First-principles data

pristine TiN(100), reaction [C6H6O3P]* + Ru(tmm)(CO)3 → [C6H6O3P]Ru(tmm)(CO)2* + CO (Ru(tmm)(CO)3 = tricarbonyl(trimethylenemethane)ruthenium) at a full inhibitor layer of phenylphosphonic acid (bound by PhPO3H2 → PC6H6O3* + ½ H2; 4.5 per nm²), A = 1.78 nm² per cell
functional: optB88-vdW//r2SCAN+rVV10
remark: not checked against measurements; from a constrained structure, not a true saddle
E_TS relative to the separated reactants: 5.13 eV

amorphous Al2O3 with 7.2 OH per nm², reaction O-[C8H11O2Si]* + MoO2Cl2 → O-MoOCl2(O[C8H11O2Si])* at a full inhibitor layer of trimethoxy(phenyl)silane (bound by SiPh(OMe)3 + H* → SiC8H11O2* + CH4O; 1.8 per nm²), 1.11 nm² cell
functional: r2SCAN+rVV10
remark: not checked against measurements; a higher saddle may lie on the way; an unconfirmed saddle; one patch of a glass that a learned potential made; the slab has a lower form
E_TS relative to the separated reactants: -0.56 eV
activation barrier relative to the adsorbed state: 0.30 eV

clean Ru(0001), reaction Ru(EtCp)2 → C14H17Ru* + H* (by C-H scission; Ru(EtCp)2 = bis(ethylcyclopentadienyl)ruthenium) at a full inhibitor layer of acetone (bound by acetone → C3H5O* + ½ H2; 4.4 per nm²), A = 1.57 nm² per cell
functional: rev-vdW-DF2//r2SCAN+rVV10
remark: not checked against measurements; a spectator ligand has slipped on or left its metal; an unconfirmed saddle; the inhibitors move aside, over an unknown barrier
E_TS relative to the separated reactants: 2.39 eV
activation barrier relative to the adsorbed state: 3.08 eV
ΔE_TS = E_TS(with inhibitor) − E_TS(without inhibitor), best site on each surface: 4.23 eV

hydroxylated hexagonal La2O3(0001) (10.0 OH/nm²), reaction HfCl4 → HfCl3* + Cl* at a full inhibitor layer of butanethiol (bound by BuSH + OH* → C4H9S* + H2O; 5.8 per nm²), less one molecule per cell,, A = 1.20 nm² per cell
functional: optB88-vdW//r2SCAN+rVV10
remark: not checked against measurements; other bonds change too; the inhibitors move aside, over an unknown barrier; the slab has a lower form; the surface has many forms, and lower ones may exist; the top may be a constrained point on the way into the layer
E_TS relative to the separated reactants: -0.13 eV
ΔE_TS = E_TS(with inhibitor) − E_TS(without inhibitor), best site on each surface: 2.78 eV

Si0.5Ge0.5(100) with Si-OH and Ge-H on every dimer, zigzagging between the two sides of the row, reaction MoO2Cl2 → MoOCl2(H)* + O* (in which the surface's Si-Ge bond parts, with what it took from the surface in brackets, with further changes of bonds), A = 1.22 nm² per cell
functional: rev-vdW-DF2//r2SCAN+rVV10
remark: r2SCAN+rVV10 missed its lab check on barriers; one random arrangement of the alloy
E_TS relative to the separated reactants: 0.01 eV

clean Mo(110), reaction ZnEt2 → C4H9Zn* + H* (by C-H scission; ZnEt2 = diethylzinc) at a full inhibitor layer of butanethiol (bound by BuSH → C4H9S* + ½ H2; 5.9 per nm²), A = 1.54 nm² per cell
functional: r2SCAN+rVV10
remark: not checked against measurements; the inhibitors move aside, over an unknown barrier; the top may be a constrained point on the way into the layer
E_TS relative to the separated reactants: 1.63 eV
ΔE_TS = E_TS(with inhibitor) − E_TS(without inhibitor), best site on each surface: 3.35 eV

amorphous HfO2 with 6.7 OH/nm², reaction O-H* + ZrCp(NMe2)3 → O-Zr(C5H5)(NMe2)2* + HNMe2 (ZrCp(NMe2)3 = (cyclopentadienyl)tris(dimethylamido)zirconium) at a full inhibitor layer of (dimethylamino)trimethylsilane (bound by SiMe3(NMe2) + H* → SiC3H9* + C2H7N; 2.5 per nm²), less one molecule per cell,, A = 1.19 nm² per cell
functional: ωB97M-V//r2SCAN+rVV10
remark: not checked against measurements; a higher saddle may lie on the way; an unconfirmed saddle; one patch of a glass that a learned potential made
E_TS relative to the separated reactants: -0.74 eV
activation barrier relative to the adsorbed state: 0.55 eV

clean W(110), reaction MoF6 → MoF5* + F* at a full inhibitor layer of aniline (bound by aniline → C6H6N* + ½ H2; 2.7 per nm²), less one molecule per cell,, A = 1.48 nm² per cell
functional: rev-vdW-DF2//r2SCAN+rVV10
remark: not checked against measurements; an unconfirmed saddle
E_TS relative to the separated reactants: -3.92 eV
activation barrier relative to the adsorbed state: 0.10 eV
ΔE_TS = E_TS(with inhibitor) − E_TS(without inhibitor), best site on each surface: -1.31 eV

clean Cu(100), reaction Hf(NMe2)4 → C8H23HfN4* + H* (by C-H scission; Hf(NMe2)4 = tetrakis(dimethylamido)hafnium) at a full inhibitor layer of aniline (bound by aniline → C6H6N* + ½ H2; 3.9 per nm²), less one molecule per cell,, A = 1.01 nm² per cell
functional: optB88-vdW//r2SCAN+rVV10
remark: not checked against measurements; from a constrained structure, not a true saddle; the inhibitors move aside, over an unknown barrier
E_TS relative to the separated reactants: -0.03 eV
activation barrier relative to the adsorbed state: 1.30 eV

β-Si3N4(0001) with 6.0 OH and 6.0 NH per nm², carrying the product of O-H* + Ru(EtCp)(dmpd) → O-Ru(EtCp)* + Hdmpd, reaction Ru(EtCp)* + H2 → RuH* + EtCpH, A = 1.50 nm² per cell
functional: optB88-vdW//r2SCAN+rVV10
remark: not checked against measurements; a lower path may exist; the reference surface relaxed to a lower form; the slab has a lower form
E_TS relative to the separated reactants: 0.91 eV

methylated a-SiO2 (SiOCH model) with 2.8 Si-CH3 and 1.4 OH per nm², reaction O-[C3H9Si]* + Cu(dmap)2 → O-Cu(dmap)* + [C3H9Si]dmap (Cu(dmap)2 = bis(1-dimethylamino-2-propoxo)copper) at a full inhibitor layer of (dimethylamino)trimethylsilane (bound by SiMe3(NMe2) + H* → SiC3H9* + C2H7N; 0.7 per nm²), A = 1.45 nm² per cell
functional: rev-vdW-DF2//r2SCAN+rVV10
remark: not checked against measurements; one patch of a glass that a learned potential made; the slab may have a lower form
E_TS relative to the separated reactants: 0.72 eV
activation barrier relative to the adsorbed state: 1.51 eV
reaction energy to the adsorbed products, relative to the separated reactants: 0.01 eV
overall reaction energy, separated reactants to separated products: 0.50 eV

bare Pt(111), reaction Ru(cymene)(chd) → C16H21Ru* + H* (by C-H scission; Ru(cymene)(chd) = (1,3-cyclohexadiene)(p-cymene)ruthenium), 1.07 nm² cell
functional: r2SCAN+rVV10
remark: this method missed its lab check on barriers; a higher saddle may lie on the way; crowded by its periodic images; its electronic state is in doubt
E_TS relative to the separated reactants: -2.46 eV

hydroxylated rutile SnO2(110) with terminal and bridging OH at 4.7 and 4.7 per nm² respectively, reaction O-[C3H9Si]* + MoO2Cl2 → O-MoO2Cl* + [C3H9Si]Cl at a full inhibitor layer of (dimethylamino)trimethylsilane (bound by SiMe3(NMe2) + H* → SiC3H9* + C2H7N; 2.3 per nm²), A = 1.29 nm² per cell
functional: r2SCAN+rVV10
remark: not checked against measurements; an unconfirmed saddle; sensitive to the slab's thickness
E_TS relative to the separated reactants: 1.78 eV
activation barrier relative to the adsorbed state: 2.16 eV

Si(100)-(2×1), with one NH2 and one H on each dimer, and every NH2 on the same side of the row, reaction MoCl5 → MoCl5* (in which the surface's Si-Si bond parts), 1.18 nm² cell
functional: optB88-vdW//r2SCAN+rVV10
remark: r2SCAN+rVV10 missed its lab check on barriers
E_TS relative to the separated reactants: -0.43 eV

θ-TaN(0001), with a full layer of NH in the places of the next N, reaction N-H* + MoO2Cl2 → N-MoOCl2(OH)*, A = 0.89 nm² per cell
functional: RPBE//r2SCAN+rVV10
remark: r2SCAN+rVV10 missed its lab check on barriers; its electronic state is in doubt
E_TS relative to the separated reactants: 1.20 eV

OH-terminated wz-CoO(0001), 5.7 bridge-bonded OH per nm², a model for cobalt's native oxide, reaction Ru(tmm)(CO)3 → C7H5O3Ru* + H* (by C-H scission, and then H2O leaves to the gas; Ru(tmm)(CO)3 = tricarbonyl(trimethylenemethane)ruthenium) at a full inhibitor layer of butylphosphonic acid (bound by BuPO3H2 → PC4H10O3* + H*; 2.8 per nm²), A = 1.40 nm² per cell
functional: r2SCAN+rVV10
remark: not checked against measurements; from a constrained structure, not a true saddle; the highest top is that of the by-product's leaving
E_TS relative to the separated reactants: 2.69 eV
activation barrier relative to the adsorbed state: 3.31 eV
energy of an earlier top, at which the bonds change (relative to the separated reactants): 1.95 eV

pristine NiAl(110), reaction MoO2Cl2 → MoO2Cl* + Cl* at a full inhibitor layer of aniline (bound by aniline → C6H6N* + ½ H2; 4.3 per nm²), A = 0.92 nm² per cell
functional: r2SCAN+rVV10
remark: not checked against measurements; from a constrained structure, not a true saddle; the inhibitors move aside, over an unknown barrier; the top may be a constrained point on the way into the layer
E_TS relative to the separated reactants: 0.97 eV
ΔE_TS = E_TS(with inhibitor) − E_TS(without inhibitor), best site on each surface: 3.50 eV

amorphous WO3 with 4.1 OH/nm² (native-oxide model for W) after O-H* + MoOCl4 → O-MoOCl3* + HCl, reaction MoOCl3* + H2 → MoHCl3(OH)*, A = 1.46 nm² per cell
functional: optB88-vdW//r2SCAN+rVV10
remark: not checked against measurements; one patch of a glass that a learned potential made; the precursor's own reaction is doubtful
E_TS relative to the separated reactants: 2.07 eV
reaction energy to the adsorbed products, relative to the separated reactants: 0.72 eV

disordered RuO2 layer on Ru(0001), with 3.8 OH per nm² (a model of ruthenium's native oxide), reaction O-H* + HfCp2Cl2 → O-Hf(C5H5)2Cl* + HCl (HfCp2Cl2 = dichlorobis(cyclopentadienyl)hafnium), A = 1.57 nm² per cell
functional: r2SCAN+rVV10
remark: this method missed its lab check on barriers; a lower path may exist; one patch of a glass that a learned potential made
E_TS relative to the separated reactants: -0.75 eV